{"formula": "Nb-doped β-Ga2O3 (C2/m, 1.67% of Ga sites substituted, 6.3×10²⁰ cm⁻³)", "case": "neutral dopant in a periodic supercell, site coordinated by 6 O, undoped r2SCAN lattice parameters, Cs site symmetry, without SOC", "xc": "DFT-r2SCAN", "remark": "the same calculation in HSE06 missed its lab check; the band is ill-defined, so it's taken as rigid; dopant states pin the Fermi level, so the carrier count is an estimate", "Fermi level above the valence band edge [eV]": 3.782, "rise of the absorption edge [eV]": 0.823}
{"formula": "Se-doped InN (P63mc, 2.78% of N sites substituted, 8.9×10²⁰ cm⁻³)", "case": "periodic charge-neutral doping, pristine r2SCAN lattice constants, SOC not included", "xc": "DFT-r2SCAN", "remark": "the same calculation in HSE06 missed its lab check", "Fermi level above the valence band edge [eV]": 1.659, "rise of the absorption edge [eV]": 1.750, "optical effective mass of the electrons [m_e]": 0.426, "unscreened plasma energy [eV]": 1.70}
{"formula": "heavily doped InGaZnO4 (R3m) in which 1.4×10²¹ germanium atoms per cm³ replace 11.1% of the zinc atoms", "case": "crystal with separate Ga and Zn layers, neutral dopants in a periodic supercell, undoped r2SCAN lattice parameters, Cs site symmetry, without SOC", "xc": "HSE06 on r2SCAN geometries", "remark": "this method missed its lab check", "Fermi level above the valence band edge [eV]": 4.716, "rise of the absorption edge [eV]": 1.728, "optical effective mass of the electrons [m_e]": 0.568, "unscreened plasma energy [eV]": 2.57}
{"formula": "In2O3 (Ia-3) with P on 6.25% of the In sites (1.9×10²¹ cm⁻³)", "case": "periodic array of neutral dopants, site beside 6 O, at the undoped r2SCAN lattice, site symmetry 2, no spin-orbit coupling", "xc": "DFT-r2SCAN", "remark": "the same calculation in HSE06 missed its lab check; the host is distorted throughout the cell; the Fermi level is uncertain", "Fermi level above the valence band edge [eV]": 3.797, "rise of the absorption edge [eV]": 2.175}
{"formula": "Sn-doped GaSb (F-43m, 6.25% of Ga sites substituted, 1.1×10²¹ cm⁻³)", "case": "ordered neutral dopants, r2SCAN+rVV10 lattice parameters of the pristine host, spin-orbit coupling neglected", "xc": "HSE06 on r2SCAN geometries", "remark": "this method missed its lab check; the sampled k-points may miss some valleys", "Fermi level above the valence band edge [eV]": 1.376, "rise of the absorption edge [eV]": 0.586, "optical effective mass of the electrons [m_e]": 0.199, "unscreened plasma energy [eV]": 2.76}
{"formula": "InGaZnO4 (R3m) with Ta on 11.1% of the Zn sites (1.4×10²¹ cm⁻³)", "case": "crystal with Ga and Zn in separate layers, periodic array of neutral dopants, at the undoped r2SCAN lattice, site symmetry m, no spin-orbit coupling", "xc": "LAK on r2SCAN geometries", "remark": "the same calculation in HSE06 missed its lab check; another form is close in energy, and other methods may prefer it", "Fermi level above the valence band edge [eV]": 3.923, "rise of the absorption edge [eV]": 1.946, "optical effective mass of the electrons [m_e]": 0.628, "unscreened plasma energy [eV]": 2.45}